Computed values

Within r2SCAN, the P_Te defect in TlSe-type In0.5Ga0.5Te (I4/mcm, #140) (1/16 substitution) is found to have a lattice constant a of 8.399 Å, a lattice constant c of 6.790 Å, a mean distance from the doped site to its 2 nearest neighbours of 2.376 Å and a change in volume per atom of -3.296 %.
Within r2SCAN, ZnBi2O4 (C2/m, #12) is found to have a volume of 15.1 Å³/atom.